Simulation summary

free-standing TiO₂ in the rutile structure (P42/mnm, (110) slab, thickness = 6 cation layers), 2×1 cell, bare, doped with 1 Ca for Ti and 1 O vacancy per 38 Å² cell, dopants in the outermost cation layer
functional: PBEsol on r2SCAN+rVV10 geometries
remark: the same calculation in r2SCAN+rVV10 missed its lab check
E_seg of Ca from mid-film, negative = favorable: -1.248 eV per Ca

isolated slab with 6 metal-atom layers built from bulk P21/c Hf₀.₅Zr₀.₅O₂ in the (001) orientation, Hf and Zr in alternate planes, 2×1 cell, bare, doped with 1 Ca for Hf and 1 O vacancy per 53 Å² cell, dopants in the outermost cation layer at the face with the lower vacuum level before doping
functional: r2SCAN on r2SCAN+rVV10 geometries
remark: the same calculation in r2SCAN+rVV10 missed its lab check
E_seg of Ca from mid-film, negative = favorable: -1.940 eV per Ca